Simulation summary

SevenNet-0 (machine-learned potential) gives a neutral vacancy on the bismuth sublattice (6-fold site) in Ba$_{3}$Bi$_{4}$Sc$_{2}$ [C2/m, monoclinic] (vs. pure elements, 27 atoms/cell) an E$_{f}$ of 1.27 eV.